We ran RPBE ΔSCF on r2SCAN+rVV10 geometries on a C atom (in C4CoO4; bonded to O and Co; one of 2 alike) of reacted Co2(CO)8 (split into 2 × C4CoO4 (on Cu)) on adsorbate-free Cu (111) facet (adsorption density 1.14 nm⁻²) (remark: not checked against measurements; other products may be lower) and found that its core-level C 1s binding-energy shift (relative to C bonded to O and Co in gaseous Co2(CO)8, a mean over 6 such atoms, after adding the adsorbate-free surface's work function) is -2.31 eV.
When a C atom (bonded to 2 F and C; one of 2 alike) of intact adsorbed hexafluorobutadiene on clean anatase TiO2(101) surface (adsorption density 0.86 nm⁻²) is calculated with PBEsol ΔSCF on r2SCAN+rVV10 geometries (remark: not checked against measurements; at best metastable, as a reacted form is lower; less sure, as electrons probably drifted into a level that the hole pulls down), the core-level C 1s binding-energy shift (relative to C bonded to 2 F and C in gaseous C4F6) is -0.33 eV.